DFT results

With r2SCAN+rVV10, we obtain for H2O adsorbed on bare C54-TiSi2(001) (coverage 0.64 per nm², intact) (remark: the thin slab distorts; the surface is metastable, as it has a lower form) a surface deformation energy of 0.04 eV, a deformation energy of the adsorbate of 0.01 eV, a ΔE_int of the deformed adsorbate and slab of -1.08 eV, a nonlocal dispersion contribution to the adsorption energy of -0.12 eV, an adsorption ΔZPE of 0.08 eV and an ω_max of the adsorbate (harmonic) of 3757 cm⁻¹.

With r2SCAN+rVV10, we obtain for hydroxylated β-Ga2O3(010) (5.8 terminal + 5.8 bridging OH per nm²) with adsorbed CF2 (non-dissociative adsorption, θ = 0.73 nm⁻²) (remark: at best metastable, as a reacted form is lower in r2SCAN+rVV10; a bond of the surface opens) a surface deformation energy of 3.77 eV, a deformation energy of the adsorbate of 0.61 eV, a ΔE_int of the deformed adsorbate and slab of -6.19 eV, a nonlocal dispersion contribution to the adsorption energy of -0.21 eV, an adsorption ΔZPE of 0.11 eV and an ω_max of the adsorbate (harmonic) of 1287 cm⁻¹.

With r2SCAN+rVV10, we obtain for HexSH adsorbed on amorphous HfO2 with 6.7 OH per nm² (coverage 0.84 per nm², intact) (remark: one small patch, and a learned potential made the glass) a surface deformation energy of 0.15 eV, a deformation energy of the adsorbate of 0.09 eV, a ΔE_int of the deformed adsorbate and slab of -1.47 eV and a nonlocal dispersion contribution to the adsorption energy of -0.64 eV.

With r2SCAN+rVV10, we obtain for SiH(NMe2)3 adsorbed on Ge(100)-(2×1), with one Cl on each dimer atom (coverage 0.78 per nm², intact) (remark: the gap nearly closes, so it's sensitive to the cell and method) a surface deformation energy of 0.01 eV, a deformation energy of the adsorbate of 0.03 eV, a ΔE_int of the deformed adsorbate and slab of -0.54 eV and a nonlocal dispersion contribution to the adsorption energy of -0.37 eV.

With r2SCAN+rVV10, we obtain for TiBr4 adsorbed on α-quartz SiO2(0001) with 9.7 geminal silanols per nm² (coverage 0.70 per nm², intact) a surface deformation energy of 0.22 eV, a deformation energy of the adsorbate of 0.42 eV, a ΔE_int of the deformed adsorbate and slab of -1.31 eV, a nonlocal dispersion contribution to the adsorption energy of -0.43 eV, an adsorption ΔZPE of 0.01 eV and an ω_max of the adsorbate (harmonic) of 370 cm⁻¹.

With r2SCAN+rVV10, we obtain for Si(nPr)(OMe)3 adsorbed on bare W(110) (coverage 0.67 per nm², intact) (remark: partly dissociated, with a bond stretched by over 18%; at best metastable, as a reacted form is lower in r2SCAN+rVV10) a surface deformation energy of 0.29 eV, a deformation energy of the adsorbate of 4.23 eV, a ΔE_int of the deformed adsorbate and slab of -6.91 eV and a nonlocal dispersion contribution to the adsorption energy of -0.96 eV.

Calculations on Co(CO)3(NO) adsorbed on fluorinated α-Al2O3(0001), with 15.3 bridging F per nm² (coverage 0.73 per nm², intact) with r2SCAN+rVV10 yield a surface deformation energy of 0.00 eV, a deformation energy of the adsorbate of 0.00 eV, a ΔE_int of the deformed adsorbate and slab of -0.40 eV and a nonlocal dispersion contribution to the adsorption energy of -0.30 eV.

With r2SCAN+rVV10, we obtain for Mo(CO)6 adsorbed on TiN(111), with a full layer of NH in the places of the next N (coverage 1.08 per nm², intact) (remark: an idealized termination) a surface deformation energy of 0.01 eV, a deformation energy of the adsorbate of 0.02 eV, a ΔE_int of the deformed adsorbate and slab of -0.47 eV and a nonlocal dispersion contribution to the adsorption energy of -0.37 eV.

With r2SCAN+rVV10, we obtain for atomic O adsorbed on bare anatase TiO2(001) (coverage 0.78 per nm²) (remark: the real surface's reconstruction is left out; a bond of the surface opens) a surface deformation energy of 2.24 eV, a ΔE_int of the deformed adsorbate and slab of -5.22 eV, a nonlocal dispersion contribution to the adsorption energy of -0.07 eV, an adsorption ΔZPE of 0.08 eV and an ω_max of the adsorbate (harmonic) of 1077 cm⁻¹.

With r2SCAN+rVV10, we obtain for HNMe2 adsorbed on Si0.5Ge0.5(100)-(2×1), with one Cl on each dimer atom (non-dissociative adsorption, θ = 0.82 nm⁻²) (remark: one random arrangement of the alloy; a bond of the surface opens) a surface deformation energy of 1.80 eV, a deformation energy of the adsorbate of 0.10 eV, a ΔE_int of the deformed adsorbate and slab of -2.49 eV and a nonlocal dispersion contribution to the adsorption energy of -0.41 eV.

With r2SCAN+rVV10, we obtain for pyridine adsorbed on bare Rh(111) (coverage 1.01 per nm², intact) a surface deformation energy of 0.32 eV, a deformation energy of the adsorbate of 1.07 eV, a ΔE_int of the deformed adsorbate and slab of -4.10 eV and a nonlocal dispersion contribution to the adsorption energy of -0.69 eV.

With r2SCAN+rVV10, we obtain for H2O adsorbed on hydroxylated monoclinic ZrO2(-111), with 2.3 terminal OH, 2.3 bridging OH and 2.3 H2O per nm² (non-dissociative adsorption, θ = 0.75 nm⁻²) a surface deformation energy of 0.45 eV, a deformation energy of the adsorbate of 0.06 eV, a ΔE_int of the deformed adsorbate and slab of -1.57 eV, a nonlocal dispersion contribution to the adsorption energy of -0.14 eV, an adsorption ΔZPE of 0.11 eV and an ω_max of the adsorbate (harmonic) of 3739 cm⁻¹.

Calculations on H2 on unpassivated, bare Mo(110) (non-dissociative adsorption, θ = 0.89 nm⁻²) with r2SCAN+rVV10 (remark: at best metastable, as a reacted form is lower in r2SCAN+rVV10) yield a surface deformation energy of 0.04 eV, a deformation energy of the adsorbate of 0.23 eV, a ΔE_int of the deformed adsorbate and slab of -0.77 eV, a nonlocal dispersion contribution to the adsorption energy of -0.07 eV, an adsorption ΔZPE of 0.08 eV and an ω_max of the adsorbate (harmonic) of 2539 cm⁻¹.

Calculations on monatomic Br adsorbed on the (100) face of silicon (2×1 reconstruction, one OH and one H per surface dimer, every OH along the same edge of the dimer row) (coverage of 0.85 nm⁻²) with r2SCAN+rVV10 (remark: a self-trapped state could be lower; the gap nearly closes, so it's sensitive to the cell and method) yield a surface deformation energy of 0.40 eV, a ΔE_int of the deformed adsorbate and slab of -1.93 eV, a nonlocal dispersion contribution to the adsorption energy of -0.19 eV, an adsorption ΔZPE of 0.02 eV and an ω_max of the adsorbate (harmonic) of 108 cm⁻¹.

With r2SCAN+rVV10, we obtain for (2,4-dimethylpentadienyl)(ethylcyclopentadienyl)ruthenium adsorbed on amorphous Si2N2O with 1.7 NH2, 3.4 OH and 3.4 NH per nm² (non-dissociative adsorption, θ = 0.85 nm⁻²) (remark: one small patch, and a learned potential made the glass; the surface is metastable, as it has a lower form) a surface deformation energy of 0.07 eV, a deformation energy of the adsorbate of 0.01 eV, a ΔE_int of the deformed adsorbate and slab of -1.03 eV and a nonlocal dispersion contribution to the adsorption energy of -0.61 eV.

With r2SCAN+rVV10, we obtain for adsorbed pyridine on the bare Ti(0001) surface (non-dissociative adsorption, θ = 0.84 nm⁻²) (remark: the slab's magnetism is unchecked; the slab's magnetism is probably much exaggerated) a surface deformation energy of 0.54 eV, a deformation energy of the adsorbate of 7.94 eV, a ΔE_int of the deformed adsorbate and slab of -13.69 eV and a nonlocal dispersion contribution to the adsorption energy of -0.60 eV.

With r2SCAN+rVV10, we obtain for SiMe4 adsorbed on bare Ir(111) (non-dissociative adsorption, θ = 0.98 nm⁻²) a surface deformation energy of 0.00 eV, a deformation energy of the adsorbate of 0.02 eV, a ΔE_int of the deformed adsorbate and slab of -0.59 eV and a nonlocal dispersion contribution to the adsorption energy of -0.44 eV.

With r2SCAN+rVV10, we obtain for SnCl4 adsorbed on bare NiSi(010), in the setting Pnma, whose b is the shortest axis (coverage 0.89 per nm², intact) (remark: partly dissociated, with a bond stretched by over 18%; the thin slab distorts; the surface is metastable, as it has a lower form; at best metastable, as a reacted form is lower in r2SCAN+rVV10) a surface deformation energy of 0.19 eV, a deformation energy of the adsorbate of 3.63 eV, a ΔE_int of the deformed adsorbate and slab of -7.50 eV, a nonlocal dispersion contribution to the adsorption energy of -0.59 eV, an adsorption ΔZPE of 0.01 eV and an ω_max of the adsorbate (harmonic) of 397 cm⁻¹.

Calculations on BCl3 adsorbed on bare CoSi2(111), ending in a Si-Co-Si trilayer (coverage 0.91 per nm², intact) with r2SCAN+rVV10 (remark: at best metastable, as a reacted form is lower in r2SCAN+rVV10) yield a surface deformation energy of 0.10 eV, a deformation energy of the adsorbate of 3.14 eV, a ΔE_int of the deformed adsorbate and slab of -3.90 eV, a nonlocal dispersion contribution to the adsorption energy of -0.45 eV, an adsorption ΔZPE of -0.03 eV and an ω_max of the adsorbate (harmonic) of 562 cm⁻¹.

Calculations on hexafluoroacetylacetone (enol) adsorbed on bare InP(110) (coverage 0.68 per nm², intact) with r2SCAN+rVV10 yield a surface deformation energy of 0.53 eV, a deformation energy of the adsorbate of 1.91 eV, a ΔE_int of the deformed adsorbate and slab of -3.69 eV and a nonlocal dispersion contribution to the adsorption energy of -0.53 eV.

Calculations on Si(nPr)Cl3 adsorbed on bare α-MoO3(010) (non-dissociative adsorption, θ = 0.77 nm⁻²) with r2SCAN+rVV10 yield a surface deformation energy of 0.02 eV, a deformation energy of the adsorbate of 0.05 eV, a ΔE_int of the deformed adsorbate and slab of -0.49 eV and a nonlocal dispersion contribution to the adsorption energy of -0.36 eV.

Calculations on benzene adsorbed on Co(0001), with a full layer of H in fcc hollows (coverage 1.19 per nm², intact) with r2SCAN+rVV10 yield a surface deformation energy of 0.00 eV, a deformation energy of the adsorbate of 0.00 eV, a ΔE_int of the deformed adsorbate and slab of -0.52 eV and a nonlocal dispersion contribution to the adsorption energy of -0.39 eV.

Calculations on WF6 adsorbed on the hydroxylated bixbyite In2O3 (111) surface (3.4 bridging OH nm⁻²) (non-dissociative adsorption, θ = 0.56 nm⁻²) with r2SCAN+rVV10 (remark: at best metastable, as a reacted form is lower in r2SCAN+rVV10; a bond of the surface opens) yield a surface deformation energy of 2.01 eV, a deformation energy of the adsorbate of 3.75 eV, a ΔE_int of the deformed adsorbate and slab of -7.84 eV and a nonlocal dispersion contribution to the adsorption energy of -0.45 eV.

With r2SCAN+rVV10, we obtain for Al(NMe2)3 adsorbed on bare NiAl(110) (non-dissociative adsorption, θ = 1.08 nm⁻²) a surface deformation energy of 0.47 eV, a deformation energy of the adsorbate of 2.41 eV, a ΔE_int of the deformed adsorbate and slab of -5.62 eV and a nonlocal dispersion contribution to the adsorption energy of -0.82 eV.